compound	symmetry	case	theory	remark	result	lab value
ordered Hf₀.₂₅Ti₀.₇₅O₂	#47	-	TPSS	-	directional harmonic mean hole mass ⟨1/m_h*⟩⁻¹ 2.264 m0	-
SnZrSr₂O₆	#87	-	DFT-PBEsol	-	energy relative to the P4/mbm phase -9.48 meV/atom	-
GaAuO₂	#156	-	DFT-PBE	-	average Fermi velocity 1.323 10⁵ m/s	-
SnCdZr₄C₂	#187	-	DFT (LDA)	-	atomic volume 17.4 Å3/atom	-
ordered Sc₀.₇₅In₀.₂₅N	#221	-	DFT-r2SCAN	without LO-TO splitting	highest optical phonon frequency at Γ 546 cm-1	-
Sn₃ZrC₄	#215	+1.5% axial strain along [001] at fixed cross-section	DFT-PBEsol	-	wavenumber of the lowest-lying optical phonon at the Brillouin zone centre (negative if imaginary) 125.3 cm-1; orientationally averaged electronic relative permittivity ε_r,∞ 11.28	-
Ga₂PN	#115	-	MACE-MPA-0 (machine-learned potential)	-	atomic volume 16.1 Å3/atom	-
C₂Si	#156	ε_biax = -2.4% in the (0001) plane	CHGNet 0.3.0 (machine-learned potential)	-	wavenumber of the lowest-lying optical phonon at the Brillouin zone centre (negative if imaginary) 182.7 cm-1	-
GeSiN₂O	#9	ε_biax = -1.5% in the (001) plane	PBE0@PBE	-	calculated band gap 6.08 eV	-
Cu₂Ir	#164	ε_biax = -1.5% in the (0001) plane	DFT-PBE	-	out-of-plane strain normal to (0001) 1.122 %	-
Zn2In2O5	P63/mmc	-	DFT-PBE	-	calculated band gap 0.72 eV	Zn2In2O5 (phase not stated): band gap 2.9 eV (3.6e+20 carriers per cm³)
MnFePtPd	Pmmm	on the lattice of MnFePtNi	r2SCAN+rVV10	-	net spin moment 0.00 Bohr magnetons per atom	-
AlCuAg₂	#119	-	DFT-PBEsol	-	mean density of states in a window of roughly ±0.2 eV centred on E_F 0.312 states/eV per atom; average Fermi velocity 9.998 10⁵ m/s	-
PbSe	-	sheet, -0.5% uniaxial strain in its plane, at right angles to a shortest lattice vector	DFT (LDA)	-	electron affinity χ 3.50 eV	-
hydrophilite (CaCl₂)	-	-	DFT-PBEsol	-	orientationally averaged electronic relative permittivity ε_r,∞ 2.856; mean long-wavelength refractive index 1.690	refractive index 1.605 (hydrophilite, at 589 nm)
MnSnSr₂O₆	#164	-	DFT-PBEsol	not the ground state	net spin moment 0.30 Bohr magnetons per atom	-